Calculated properties

crystal & space group & system & method & magnetic moment [μB/atom] \\
\hline
Mn3B2 & No. 127 & (101) facet, thickness t = 7.7 Å & HISS & 1.91 \\
CoIr4 & No. 87 & - & HSE12s & 0.52 \\